First-principles data

| crystal | symmetry | system | functional | remark | result |
|---|---|---|---|---|---|
| Mn3Rh2Pt | P-3m1 | (10-10) surface, 11.1 Å film | GGA-PBEsol | - | electronic DOS in a window of about ±0.2 eV centered on the Fermi energy 0.889 states/eV per atom; spin polarization near the Fermi level 43.31 %; maximum spin magnetic moment on a single atom 4.004 μB |
| Ti4CuZn | P4/mmm | - | r²SCAN | - | mean atomic volume 16 Å³/atom |
| InAl2NP2 | I-4m2 | - | r²SCAN | - | lattice parameter along the a axis 3.732 Å; length of lattice vector c 15.36 Å |
| Ni4Zn3Ga | Pmma | - | r²SCAN | - | lattice parameter along the a axis 8.284 Å; cell length b 5.386 Å; length of lattice vector c 4.180 Å |
| ScIn3Cr2O12 | Amm2 | - | r²SCAN | - | mean atomic volume 12 Å³/atom |
| ScHfPd4Pt2 | P-4m2 | - | MS0 | doubtful: it includes the strain energy of another functional's geometry | ΔH_mix relative to ScHfPt6 (P4/mmm) and ScHfPd6 (P4/mmm) -7.023 meV/atom |
| Co4CuAl5 | P4/mmm | Sn dopant on an Al site (Sn_Al) (site 1 of 3), 20% Sn | BEEF-vdW | - | electronic DOS in a window of about ±0.4 eV centered on the Fermi energy 0.524 states/eV per atom |
| TaMo3Se8 | Imm2 | Bi dopant on a Mo site (Bi_Mo) (site 2 of 2), 1 in 6 | HSE06+D3(BJ) | doubtful: it includes the strain energy of another functional's geometry | energy of substitution 5.3 eV |
| InGaAlAs3 | C2 | Bi dopant on an As site (Bi_As) (next to 1 Al, 1 Ga and 2 In), 1 in 18 | r²SCAN | - | lattice parameter along the a axis 5.842 Å; cell length b 17.53 Å; length of lattice vector c 5.863 Å; average of the 4 shortest interatomic distances from the doping site 2.724 Å; relative change in volume per atom 1.841 % |
| Nb3Te | Pm-3n | Ga substituting for Nb, 1 in 24 | r2SCAN+D3(BJ)-ATM | - | electronic DOS in a window of about ±0.4 eV centered on the Fermi energy 0.540 states/eV per atom |
| L12 TiPd3 | - | - | OFR2 | - | electronic DOS in a window of about ±0.4 eV centered on the Fermi energy 0.792 states/eV per atom |
| Rh8PbGe5Si2 | P1 | middle pair | PET-MAD-S 1.6 (machine-learned potential) | doubtful: the cells may differ in a second way, such as a distortion that only some of them made, so their differences needn't come from the stated change | binding energy Eb of the defect pair (negative for attraction) 0.241 eV |